Simulation summary

## MnCo2In in Fm-3m
PBEsol+SOC results
DOS within ~0.2 eV of E_F: 1.068 states/eV per atom
max. atomic spin moment m_s: 3.020 Bohr magnetons
maximum on-site orbital magnetic moment (absolute value): 0.024 Bohr magnetons

## NbNi7 in P-6m2
PBEsol+SOC results
DOS within ~0.2 eV of E_F: 1.362 states/eV per atom

## A15 Nb3Sn in Pm-3n, under uniaxial strain of +2.4% in the [001] direction
HISS results
DOS within ~0.2 eV of E_F: 0.767 states/eV per atom
total energy per atom referenced to zero strain: -1.299 meV/atom
uniaxial normal stress (compression negative): 2.870 GPa

## VNi2Al in P4/mmm, ε_biax = +2% in the (001) plane, all other strains zero
r2SCAN+rVV10 results
DOS within ~0.2 eV of E_F: 0.931 states/eV per atom
mean Fermi speed: 3.223 10⁵ m/s
total energy per atom referenced to zero strain: 11.52 meV/atom
average in-plane stress (tensile positive): 7.685 GPa

## Cu6Ga in R-3m
DFT (PBEsol) results
DOS within ~0.2 eV of E_F: 0.307 states/eV per atom

## Fe3CuN in Pm-3m
DFT-LDA results
DOS within ~0.2 eV of E_F: 0.905 states/eV per atom
degree of spin polarisation around E_F: -14.24 %
Voigt–Reuss–Hill shear modulus: 121.3 GPa
E_Hill: 316.3 GPa
second-order elastic constant C11: 470.2 GPa
second-order elastic constant C12: 168.9 GPa

## LiSc2CSn in P4/mmm
DFT (PBEsol) results
DOS within ~0.2 eV of E_F: 0.402 states/eV per atom

## Mo2As3 in C2/m, under uniaxial strain of -1% in the [001] direction
HSE06 hybrid DFT results
DOS within ~0.2 eV of E_F: 0.289 states/eV per atom

## InMnVH6 in P312
DFT (PBEsol) results
DOS within ~0.2 eV of E_F: 0.227 states/eV per atom
degree of spin polarisation around E_F: 68.88 %
max. atomic spin moment m_s: 1.053 Bohr magnetons

## SmB5C in P4mm, +1% (001) biaxial strain
PBEsol+SOC results
DOS within ~0.2 eV of E_F: 1.176 states/eV per atom
max. atomic spin moment m_s: 5.462 Bohr magnetons
maximum on-site orbital magnetic moment (absolute value): 1.691 Bohr magnetons

## Ba4SiF4 in C2/m
r2SCAN meta-GGA results
DOS within ~0.2 eV of E_F: 0.248 states/eV per atom

## Ru3CoNiCu5 in P4mm, pressurized to 8 GPa
DFT (PBEsol) results
DOS within ~0.2 eV of E_F: 1.242 states/eV per atom
degree of spin polarisation around E_F: -15.26 %
max. atomic spin moment m_s: 1.681 Bohr magnetons

## Zr3In2 in R-3m, at the lattice parameters of Ti3In2
r2SCAN meta-GGA results
DOS within ~0.2 eV of E_F: 0.800 states/eV per atom

## Sc5Mn4Cu in P4/mmm
DFT (PBEsol) results
DOS within ~0.2 eV of E_F: 1.315 states/eV per atom
degree of spin polarisation around E_F: -65.23 %
max. atomic spin moment m_s: 2.165 Bohr magnetons

## WRuCu in I4mm
r2SCAN+SOC results
DOS within ~0.2 eV of E_F: 0.878 states/eV per atom

## Ru4NiAl5 in C2/m, +1.5% uniaxial strain along [010]
HSE06 hybrid DFT results
DOS within ~0.2 eV of E_F: 0.239 states/eV per atom
total energy per atom referenced to zero strain: 2.880 meV/atom
uniaxial normal stress (compression negative): 4.779 GPa

## VIr4Pd3 in I4/mmm
HSEsol results
DOS within ~0.2 eV of E_F: 0.594 states/eV per atom

## Ta3TiC2Ge2 in P3m1
r2SCAN+SOC results
DOS within ~0.2 eV of E_F: 0.414 states/eV per atom

## Li4IrAuIn2 in P-6m2
DFT (PBEsol) results
remark: doubtful
DOS within ~0.2 eV of E_F: 0.397 states/eV per atom

## La3Pd2Ge4 in C2/m, under uniaxial strain of -1% in the [010] direction
MVS results
DOS within ~0.2 eV of E_F: 0.430 states/eV per atom

## UTi2 in Fd-3m
optPBE-vdW results
DOS within ~0.2 eV of E_F: 2.115 states/eV per atom

## 1T-ZrTe2, under uniaxial strain of +1% in the [11-20] direction
v2-sregTM results
DOS within ~0.2 eV of E_F: 0.264 states/eV per atom
mean Fermi speed: 3.914 10⁵ m/s

## La4RhAg3 in Pmm2, -1.5% (100) biaxial strain
HSE06 hybrid DFT results
DOS within ~0.2 eV of E_F: 0.654 states/eV per atom
total energy per atom referenced to zero strain: 2.412 meV/atom
average in-plane stress (tensile positive): -0.946 GPa

## L12 Pt3Ga in Pm-3m, +4.5% [110]/[001] shear strain
r2SCAN meta-GGA results
DOS within ~0.2 eV of E_F: 0.629 states/eV per atom
mean Fermi speed: 3.671 10⁵ m/s
total energy per atom referenced to zero strain: 9.797 meV/atom
shear stress component: 4.619 GPa

## Pr2O2S in P-3m1
r2SCAN meta-GGA results
DOS within ~0.2 eV of E_F: 0.854 states/eV per atom
degree of spin polarisation around E_F: 100 %
max. atomic spin moment m_s: 1.836 Bohr magnetons

## Ca2LaPt2PdGa3 in Amm2
SG4 results
DOS within ~0.2 eV of E_F: 0.555 states/eV per atom

## SrCuO2 in Cmcm, under uniaxial strain of -3.6% in the [001] direction
r2SCAN meta-GGA results
DOS within ~0.2 eV of E_F: 0.172 states/eV per atom
total energy per atom referenced to zero strain: 12.61 meV/atom
uniaxial normal stress (compression negative): -7.824 GPa

## Zr5MnRh4 in P4/mmm
r2SCAN+rVV10 results
remark: doubtful
DOS within ~0.2 eV of E_F: 0.722 states/eV per atom

## Ca2HfNbSe6 in P4/mmm
vdW-DF results
DOS within ~0.2 eV of E_F: 0.339 states/eV per atom

## NiPdSi in P4/nmm
HSE06 hybrid DFT results
DOS within ~0.2 eV of E_F: 0.103 states/eV per atom

## PtCo2Ge2 in P4/mbm
vdW-DF-cx results
DOS within ~0.2 eV of E_F: 0.657 states/eV per atom

## UFe2Si2 in I4/mmm
TM results
DOS within ~0.2 eV of E_F: 0.765 states/eV per atom
degree of spin polarisation around E_F: 33.03 %
max. atomic spin moment m_s: 1.601 Bohr magnetons